Calculated properties

gaseous TiCl3(OEt), name: trichloro(ethoxo)titanium | CCSD(T)//ωB97X-D3(BJ) (remark: not checked against measurements; the ion is at best metastable) | adiabatic ionization energy 10.57 eV
gaseous TiCl2(hmds), name: (bis(trimethylsilyl)amido)dichlorotitanium | ωB97M-V//ωB97X-D3(BJ) (remark: not checked against measurements) | adiabatic ionization energy (the cation is rearranged) 6.76 eV